Computed values

## the aqueous cleavage of the Cd-Te bond of Cd(OH)(H2O)2-TeH (a cluster model of CdTe) by acid hydrolysis with H3O⁺, 3 further explicit waters, etchant at 1 mol/L, hydrolysis
PBE0-D3(BJ)/SMD//B3LYP-D4 results
remark: this method missed its lab check; the metal has fewer neighbors than in many solids, so may react far more easily than its film; the metal may hold too few waters; ωB97M-V's barriers on metals are below measured ones
activation free energy at 25 °C (largest rise from the reactants or any earlier minimum): 64.1 kJ mol⁻¹
lg(k/s⁻¹) per bond from Eyring theory at 25 °C and c(etchant) = 1 mol/L: 1.6

## InGaZnO4, recoiling O atom, layered, Ga/Zn-ordered structure, axes b < a < c, bonded to 2 Ga and 2 Zn, 182-atom cell at 0 K, kicked along [-0.03 -1 -0.16], 44° from pointing at a bonded neighbour, on a line that passes 0.7 Å from the Ga atom 3.9 Å ahead
r2SCAN molecular dynamics results
remark: may be off, as a trajectory didn't conserve energy well
peak kinetic energy of any non-PKA atom (15.7 eV recoil): 1.5 eV
peak kinetic energy of any non-PKA atom (17.2 eV recoil): 1.5 eV

## bare β-Si3N4(0001), C atom (in C6H18N3Ti; bonded to 3 H and N; one of 6 alike) of reacted Ti(NMe2)4 (split into C6H18N3Ti (on N and Si) and C2H6N (on Si)), coverage 0.67 per nm²
r2SCAN+rVV10 results
remark: the surface is metastable, as it has a lower form; other products may be lower
shortest C-H bond distance: 1.08 angstrom
longest C–H bond: 1.09 angstrom
C–N bond length: 1.49 angstrom
height above the topmost non-hydrogen atom of the adsorbate-free surface: 2.3 angstrom

## clean GaSb(110), neutral Be atom on Ga's site, 1.58 nm² cell
r2SCAN+rVV10 results
average Be-host bond distance d_avg (surface atomic layer): 2.43 angstrom
mean Be–host bond length d_avg at a site in the second atomic layer: 2.49 angstrom
mean Be–host bond distance with Be in the 3rd atomic layer: 2.47 angstrom
average bond length between Be and its host neighbors in the fourth atomic layer: 2.47 angstrom
d_avg of the Be–host bonds with Be in atomic layer 6: 2.47 angstrom

## α-Ga₂O₃ (R-3c) with a 6.25% Ta fraction on the Ga sublattice (2.6×10²¹ cm⁻³), periodically repeated neutral dopants, lattice constants fixed at the undoped r2SCAN values, no SOC
TASK on r2SCAN geometries results
remark: not checked against measurements; the band is ill-defined, so it's taken as rigid; dopant states pin the Fermi level, so the carrier count is an estimate
Fermi level position with respect to the conduction band edge (E_F − E_c): 0.478 eV

## Σ13 (431)[-111] symmetric tilt grain boundary in bcc Mo, tension normal to the boundary at 0 K, lateral lattice fixed, 40-site bicrystal, minimum width 2.7 Å, boundary spacing 13 Å, 450 eV cutoff
DFT-PBEsol results
remark: not checked against measurements; usually a few % past an instability
ideal tensile strength σ_max (peak normal stress): 31.1 GPa

## β-Ga2O3 [C2/m], Ca on Ga's site next to interstitial H, charge +1, spin 1/2, on the Ga site with 6 O at a mean 2.00 Å, about C1 symmetry, nucleus: Ca with 6 O at 2.14 to 2.31 Å, part of the defect, 2.31 Å from the atom with the most spin
PBEsol on HSE06 geometries results
eQV_zz/h for ⁴³Ca: 3.70 MHz
Voronoi spin population of the atom: -0.002 electrons

## a-In-Zn-O (cation ratio In:Zn = 2:1), O atom (of a hydroxyl; neighbours In at 2.21 Å (which has 6 O), In at 2.23 Å (5 O); H at 0.986 Å; 0.99 Å from the defect) at an O vacancy holding two H (charge +2; as one H on metal and a hydroxyl; the missing O was bonded to 4 In; nearest metals In at 1.9 Å, In at 2.0 Å, In at 2.4 Å, In at 2.6 Å and In at 3.3 Å)
HSE06 on r2SCAN geometries results
remark: such values missed their lab check; a learned potential made the glass; includes a lasting rearrangement of the glass
nuclear quadrupole coupling constant C_Q of ¹⁷O: 6.01 MHz
asymmetry parameter η of the electric field gradient tensor: 0.66

## Nb_4 cluster on the bare CoSi₂(111) surface, Si-Co-Si trilayer termination, lowest-energy geometry found, no chemical reaction with the support
r2SCAN+rVV10 results
remark: this method missed its lab check; a much lower form counts as reacted only by a slightly stretched bond; rests on an intact structure that is metastable against reacting with the surface; the flat form isn't level
detachment energy of one atom to an isolated adatom: -1.54 eV

## vitreous CaMgSi₂O₆, one H2O molecule
transition-state theory on rev-vdW-DF2 on r2SCAN+rVV10 geometries results
remark: not checked against measurements; a learned potential made the glass; may hold only below about 10^-7 Pa; for the intact gas, which may also react with the glass; uncertain by an order of magnitude or more; a real film may be far more permeable; in some cells the gas reacts beyond the saddle, or a lower path may be missing, or one of the path's saddles is unconfirmed, so the barrier may be too low
log10 permeability in mol/(m s Pa) at 25 °C (dilute-gas limit, median of 5 cells): -26.7

## Al2 Pt1 [No. 225], V_Pt–C complex, C coordinated by 8 Al
RPBE on rescaled r2SCAN geometries results
remark: not checked against measurements; the lowest interstitial has a host atom off its site, which may take a high barrier to reach; in the undisturbed crystal it would dissolve less, bind to vacancies more strongly and perhaps move faster
E_b of interstitial C to the vacancy (no ZPE, E_b > 0 for attraction): 2.07 eV
C–vacancy binding energy (relative to interstitial C, positive for attraction, with r2SCAN ZPE correction): 2.12 eV

## a-In-Zn-O (cation ratio In:Zn = 5:1), O atom (bonded to 2 In and 2 Zn; 3.19 Å from the defect) at an O vacancy (charge +2; the missing O was bonded to 2 In and 1 Zn; nearest metals Zn at 2.3 Å, In at 2.3 Å, In at 2.5 Å, Zn at 3.0 Å and Zn at 3.1 Å)
HSE06 on r2SCAN geometries results
remark: such values missed their lab check; a learned potential made the glass
nuclear quadrupole coupling constant C_Q of ¹⁷O: 3.27 MHz

## amorphous In-Zn oxide (In:Zn = 1:5), 11 non-hydroxyl O atoms (those within 4 Å of the defect) at interstitial H (charge +1; as a hydroxyl; nearest metals Zn at 2.3 Å, Zn at 2.4 Å, Zn at 2.5 Å, Zn at 2.5 Å and Zn at 2.8 Å)
DFT-r2SCAN results
remark: not checked against measurements; a learned potential made the glass; without the cell's charged background, about 0.2 eV higher per unit of positive charge
mean O 1s ΔBE (initial state, same atoms, defective minus defect-free): 0.09 eV

## polar orthorhombic (Pca21) ZrO2 with Er on 6.25% of the cation sites and compensating vacancies on 1.56% of the O sites, (111) film at -2% biaxial strain, one quasi-random Zr30Er2O63 cell, lowest unconstrained path found for polarization reversal in 32 formula units
HSE06 on r2SCAN+rVV10 geometries results
remark: not checked against measurements
polarization switching barrier: 21.8 meV per formula unit

## α-cristobalite SiO2(101) with 4.9 single silanols per nm², band of the Si-O stretch of O bonded to Mo and Si (mixed with the rock of CH3 bonded to N; one mode per cell) at the reacting site after the step O-H* + Mo(NtBu)2(NMe2)2 → O-Mo(NtBu)2(NMe2)* + HNMe2, 1.6 nm² cell
DFT-PBEsol results
remark: the product may have lower forms
mean bond length ⟨r⟩ of the stretching bonds: 1.607 angstrom

## rs-AlN with 12.5 cation% Be and 12.5 cation% Ti, fully relaxed Al₃₆Be₆Ti₆N₄₈ supercell, one special quasi-random structure
r2SCAN+rVV10 results
remark: not checked against measurements
a: 4.054 angstrom

## 4H-SiC [P63mc], S on C's site next to vanadium (V, which isn't a vacancy) on Si's site, 4H polytype, charge +3, on the C site with 4 Si at 1.89 Å and the Si site with 4 C at 1.88 to 1.89 Å, atom: S with 3 Si at 2.20 Å and 1 V at 2.47 Å, part of the defect
DFT-r2SCAN results
ground-state Bader charge of S: -1.44 e

## CaF2(111), reaction Ca(OCH3)* + F* + CH3OH(g) → Ca(OCH3)2* + HF(g) at a top Ca atom (originally bonded to 7 F), 1.52 nm² cell
HSE06-D3(BJ)//r2SCAN+rVV10 results
remark: not checked against measurements
reaction energy of the ligand's uptake: 0.70 eV

## 2H-WS2 (P63/mmc) with Se on 2.08% of the S sites (7.7×10²⁰ cm⁻³), bulk layered crystal, periodic array of neutral dopants, at the undoped r2SCAN+rVV10 lattice, no spin-orbit coupling
HSE06 on r2SCAN+rVV10 geometries results
remark: not checked against measurements
rms electron–impurity matrix element times supercell volume at momentum transfer 0.66 Å⁻¹, 0.00 eV from the band edge: 7 eV Å³

## the gas-phase dissociation BMe2Ph → BMePh + CH3
CCSD(T)//ωB97X-D3(BJ) results
remark: not checked against measurements
bond dissociation energy D_0: 4.41 eV

## product complex of the gas-phase protolysis Nb((CH3)3CN)(N(CH3)2)3 + CH3CH(CH3)OH → Nb(CH3CH(CH3)O)((CH3)3CN)(N(CH3)2)2 + HN(CH3)2, spin multiplicity 1
ωB97M-V//ωB97X-D3(BJ) results
remark: not checked against measurements
enthalpy relative to the separated reactants at 298 K: -114.4 kJ mol⁻¹

## amorphous SnO2, reaction Sn-O + HBr → Sn-Br + H-O of one molecule with one Sn-O bond, at one 2.06 Å bond picked as typical, with the attacked Sn bonded to 5 O, and the leaving O to 3 Sn at angles of 119° and 131° to the bond, in the product
r2SCAN+rVV10 results
remark: a learned potential made the glass; other bonds change too; the molecule falls apart with no barrier
net atomic charge on the attacked Sn (Bader): 2.49 e
AIM charge on the departing oxygen atom: -1.33 e
QTAIM charge of the molecule's Br atom: -0.51 e
atoms-in-molecules (AIM) net charge of the transferred hydrogen: 0.65 e

## monoclinic HfO₂, complex formed by In substituting for Hf and an interstitial H atom, total spin moment of 1 μB in the -1 charge state and 0 μB in the -2 charge state, with a metastable structure in the -2 charge state
HISS + one-dimensional multiphonon theory with HSE06 coupling results
remark: one charge is never the lowest (negative U); a lower electronic state was found; the pair isn't bound at some charges; such values missed their lab check badly, and real capture can be far faster
direct NMP electron capture cross section, 300 K, charge state -1: 3e-19 cm²

## gas-phase dissociative electron attachment e⁻ + Mo(NtBu)Br → Mo(NtBu)⁻ + Br
CCSD(T)//ωB97X-D3(BJ) results
remark: not checked against measurements; some of this molecule's thresholds have a large triples correction
0 K thermochemical limit for the reaction: 3.57 eV

## Si dangling bond back-bonded to three O atoms near the SiO₂/Si(001) interface, 3.1 Å into the amorphous SiO2 from interface 1, total charge 0, reaction: Si• + H2O → Si-OH + H
DFT-HSE06 results
remark: one path at one site in one model; the bonds that change differ from those named; the released atom ends up bonded, not free; not checked against measurements
reverse barrier: 1.66 eV

## reactant complex (RC) of Hf(N(CH₃)₂)4 + H₂O₂ → Hf(N(CH₃)₂)3(OOH) + HN(CH₃)₂, a gas-phase protolysis, spin multiplicity 1
PBE0-D3(BJ)//ωB97X-D3(BJ) results
remark: not checked against measurements
enthalpy relative to the separated reactants at 298 K: -48.9 kJ mol⁻¹

## bare (1̄11) surface of monoclinic ZrO₂, surface O atom (bonded to 2 Zr, and to Ta of the adsorbate; 0.1 Å above the adsorbate-free surface's top heavy atom) beside intact adsorbed TaCl5, surface coverage 0.75 nm⁻²
r2SCAN ΔSCF on r2SCAN+rVV10 geometries results
remark: its lab check passed, but had no case like this
O 1s binding energy (referenced to the vacuum level of the adsorbate-free surface, calibrated to one measured line): 535.78 eV
E_B(O 1s) − E_B(substrate O 1s): 0.63 eV
ΔBE_initial(O 1s) vs. substrate peak: 0.58 eV
O 1s final-state shift vs. the substrate line: 0.05 eV

## a-Ga-Zn-O (cation ratio Ga:Zn = 5:1), Zn atom (neighbours O at 1.89, 2.09 and 2.11 Å; H at 1.67 Å; nearest metal Ga at 2.70 Å; 1.67 Å from the defect) at an O vacancy holding one H (charge -1; as H on metal; the missing O was bonded to 2 Ga and 1 Zn; nearest metals Ga at 1.4 Å, Ga at 1.8 Å, Zn at 2.8 Å, Ga at 3.2 Å and Ga at 3.3 Å)
DFT-r2SCAN results
remark: not checked against measurements; a learned potential made the glass; metals trap two of the electrons; without the cell's charged background, about 0.2 eV higher per unit of positive charge; with the core hole its sign may differ
initial-state Zn 1s core-level binding energy shift relative to the Zn average in the defect-free film: 0.49 eV
initial-state contribution to the Zn 1s binding energy shift, referenced to the same atom with no defect present: -0.07 eV

## the gas-phase ligand exchange BBr3 + GeH4 → BHBr2 + GeH3Br
r2SCAN-D4//ωB97X-D3(BJ) results
remark: not checked against measurements
activation enthalpy at 298 K relative to the separated reactants on the singlet surface: 86.9 kJ mol⁻¹

## the aqueous reaction CH3C(O)OOH + SiF3(SbH2) → CH3COOH + SiF3(OSbH2), undissociated molecules at 1 mol/L in pure water, no explicit solvent
r2SCAN-D4/SMD//B3LYP-D4 results
remark: checked against only a few measurements
Δ_rG(25 °C): -420.6 kJ mol⁻¹

## wurtzite GaN [P63mc], Ca on Ga's site next to Mn on Ga's site, charge 0, spin 3/2, about Cs symmetry, nucleus: Mn with 4 N at 1.77 to 1.93 Å, part of the defect and with the most spin
PBEsol on HSE06 geometries results
Voronoi spin population of the atom: 2.637 electrons

## Al(CH3)3I adsorbed on Al/Cu-terminated θ-CuAl2(101)
rev-vdW-DF2 results
remark: this method missed its lab check
formation energy relative to Al(s), CH₄(g), HI(g) and H₂(g): -0.21 eV